DFT results

Within r2SCAN+D4, L12-ordered Au₃Cu (remark: doubtful) is found to have a DOS near EF (about ±0.2 eV) of 0.320 states/eV per atom.
A (100) film of Y3Au2 (about 8 Å thick, with Ag for the outermost Au) was studied in PBEsol, where its DOS near EF (about ±0.2 eV) equals 1.226 states/eV per atom.
B2 CoAl (Pm-3m) was studied in PBE, where its DOS near EF (about ±0.2 eV) equals 0.409 states/eV per atom.
Within PBE, the ordered PdGe₀.₅Si₀.₅(010) surface (P2₁/m) (5.2 Å film) is found to have a DOS near EF (about ±0.2 eV) of 0.406 states/eV per atom.
The (111) surface of MoIr3 (Pm-3m) (6.7 Å film) was studied in LDA (VWN), where its DOS near EF (about ±0.2 eV) equals 0.693 states/eV per atom.
Within WC, intermetallic PtSn₄ (Ccce) is found to have a DOS near EF (about ±0.2 eV) of 0.303 states/eV per atom.
The (10-10) face of WC (tungsten carbide) (P6₃/mmc) (12.6 Å film) was studied in WC, where its DOS near EF (about ±0.2 eV) equals 0.324 states/eV per atom.
ordered Zr₀.₅Ti₀.₅GeSi (C2) was studied in LDA, where its DOS near EF (about ±0.2 eV) equals 0.365 states/eV per atom.
CeCu₂SiGe (I4mm) was studied in PBEsol (remark: doubtful), where its DOS near EF (about ±0.2 eV) equals 1.162 states/eV per atom and its electron spin polarization in an energy window around EF equals 64.11 %.
Within LDA, the intermetallic WCoAl(0001) surface (P3₁12) (6.4 Å film) is found to have a DOS near EF (about ±0.2 eV) of 0.594 states/eV per atom.
Within PBEsol, the (001) surface of rock-salt HfC (Fm-3m) (13.9 Å film) is found to have a DOS near EF (about ±0.2 eV) of 0.129 states/eV per atom.
Within LDA, Fe₂PCl (P4mm) (remark: doubtful) is found to have a DOS near EF (about ±0.2 eV) of 0.716 states/eV per atom and an average band velocity magnitude at EF of 2.477 10⁵ m/s.
CoNiAs₂ (cobalt nickel arsenide) (Pnnm) was studied in PBEsol, where its DOS near EF (about ±0.2 eV) equals 0.686 states/eV per atom.
PtNiSi₂ (platinum nickel silicide) (Pmc2₁) was studied in PBEsol, where its DOS near EF (about ±0.2 eV) equals 0.230 states/eV per atom.
Within PBE, the (111) surface of Ta (Im-3m) (7.6 Å film) is found to have a DOS near EF (about ±0.2 eV) of 1.192 states/eV per atom.
Within PBEsol, the (10-10) surface of C14 ZrMn2 (P63/mmc) (4.2 Å film) is found to have a DOS near EF (about ±0.2 eV) of 1.387 states/eV per atom, an electron spin polarization in an energy window around EF of -7.42 % and a largest atomic spin magnetic moment of 3.145 Bohr magnetons.
Within PBEsol, the (110) surface of Fe5Co4Ni (P4/mmm) (5.9 Å film) (remark: doubtful) is found to have a DOS near EF (about ±0.2 eV) of 0.810 states/eV per atom and an electron spin polarization in an energy window around EF of -47.87 %.
Within PBE, the intermetallic AuPb₂Sn₂(100) surface (Aea2) (6.9 Å film) is found to have a DOS near EF (about ±0.2 eV) of 0.538 states/eV per atom.
Within LDA, PtNi2 (I4/mmm) is found to have a DOS near EF (about ±0.2 eV) of 1.717 states/eV per atom, an average band velocity magnitude at EF of 2.734 10⁵ m/s and a largest atomic spin magnetic moment of 0.578 Bohr magnetons.
A sheet of TiSn₂Se₆ (titanium tin selenide) (R-3) (1 layer) was studied in LDA, where its DOS near EF (about ±0.2 eV) equals 0.409 states/eV per atom.
Within PBE, the (100) surface of WMo (Cmmm) (6.3 Å film) is found to have a DOS near EF (about ±0.2 eV) of 1.236 states/eV per atom.
Within PBE, the intermetallic Y₂In(10-10) surface (P6₃/mmc) (4.6 Å film) is found to have a DOS near EF (about ±0.2 eV) of 1.104 states/eV per atom.
Within vdW-DF, the L12 Fe₃Pd(111) surface (4.2 Å film) is found to have a DOS near EF (about ±0.2 eV) of 1.169 states/eV per atom, an electron spin polarization in an energy window around EF of -78.60 % and a largest atomic spin magnetic moment of 2.781 Bohr magnetons.
the intermetallic AuIn₂Sn₂(010) surface (Fmm2) (4.9 Å film) was studied in PBEsol, where its DOS near EF (about ±0.2 eV) equals 0.511 states/eV per atom.